Calculated properties

B4N2PAs in Cm; TM (remark: doubtful: it includes the strain energy of another functional's geometry); formation energy per atom: -0.12 eV atom⁻¹
Sr$_3$Sc$_2$Cu$_2$O$_5$Se$_2$ in I4/mmm, no. 139; r²SCAN; formation energy per atom: -2.65 eV atom⁻¹